Calculated properties

Crystal; Space group; Case; Functional; Remark; E_form [eV]
Ga5AlAs5Sb; Pm; neutral fluorine interstitial defect (F_i), relative to the pure elements, supercell of 24 atoms; vdW-DF2; doubtful: it includes the strain energy of another functional's geometry; -2.61
YWN3; Pmc21; neutral N vacancy (site 1 of 3), 30-atom cell, from the pure elements; r2SCAN+D3(BJ); doubtful: it includes the strain energy of another functional's geometry; 2.97
Nb10Sn7; P-31m; neutral niobium self-interstitial (Nb_i), Sn-rich limit, 34-atom supercell; HSE; doubtful: it includes the strain energy of another functional's geometry; 0.18
Ba2TiRuO6; P4/mmm; neutral oxygen vacancy (V_O) (next to 1 Ru and 1 Ti), relative to the pure elements, supercell of 40 atoms; MACE-MPA-0 (machine-learned potential); -; 3.47